First-principles data

r2SCAN meta-GGA run on In2BaO4 [Fd-3m] finished: formation energy from the elements = -2.11 eV per atom
r2SCAN+SOC run on VNa3S3Se [R3m] finished: formation energy from the elements = -1.16 eV per atom
DFT (PBEsol) run on Au4Ti [I4/m] finished: formation energy from the elements = -0.33 eV per atom
r2SCAN meta-GGA run on V4W2C5Si [P3m1] finished: formation energy from the elements = -0.21 eV per atom
rev-vdW-DF2 run on CuZrHf4 [P4/mmm] (remark: doubtful: it includes the strain energy of another functional's geometry) finished: formation energy from the elements = -0.06 eV per atom
r2SCAN meta-GGA run on SrNiBr6 [R-3m] finished: formation energy from the elements = -1.16 eV per atom
rVV10 run on PtSnSSe3 [P3m1] finished: formation energy from the elements = -0.37 eV per atom
HSE06 hybrid DFT run on Ti2Ni [I4/mmm] (remark: doubtful: it includes the strain energy of another functional's geometry) finished: formation energy from the elements = -0.26 eV per atom; vs measured: Ti2Ni (Fd-3m): formation enthalpy -20 kcal/mol, or -0.289 eV/atom (298 K)